Calculated properties

| Formula | System | Functional | Remark | Result |
|---|---|---|---|---|
| amorphous InGaZnO_x (In/Ga/Zn molar ratio 2/1/1) | metal with a share of the trapped electrons at an O vacancy holding one H (charge -1; with two electrons trapped on metals) | LAK on r2SCAN geometries | such values missed their lab check; a learned potential made the glass; most sites may ionize in a larger cell; some sites aren't minima in HSE06; some sites include a lasting rearrangement of the glass; most sites are probably less stable than at charge +1 | largest absolute ⁷¹Ga NQCC (C_Q) across 21 sites where that atom is Ga 39.8 MHz; 1σ dispersion of the absolute quadrupole coupling constant C_Q of gallium-71 over 21 sites occupied by gallium 6.6 MHz; mean magnitude of the ⁷¹Ga quadrupole coupling constant C_Q over the 16 sites bonded to 3 O 22.0 MHz; mean magnitude of the ⁷¹Ga quadrupole coupling constant C_Q over the 3 sites bonded to 4 O 18.7 MHz |
| a-InGaZnO4 (cooling rate 270 K/ps) | metal atom (of those within 4 Å) whose 1s level changes most at interstitial H (charge +1) | r2SCAN | such values missed their lab check; a learned potential made the glass; some sites include a lasting rearrangement of the glass | arithmetic mean of the unsigned ⁷¹Ga quadrupole couplings C_Q (eQV_zz/h) at 14 such gallium sites 16.6 MHz; ⁷¹Ga QCC magnitude (C_Q), min. of 14 sites where the metal is Ga 6.5 MHz; largest absolute ⁷¹Ga NQCC (C_Q) across 14 sites where that atom is Ga 28.1 MHz; 1σ dispersion of the absolute quadrupole coupling constant C_Q of gallium-71 over 14 sites occupied by gallium 6.7 MHz; mean magnitude of the ⁷¹Ga quadrupole coupling constant C_Q over the 10 sites bonded to 4 O 16.5 MHz; mean magnitude of the ⁷¹Ga quadrupole coupling constant C_Q over the 4 sites bonded to 5 O 16.7 MHz |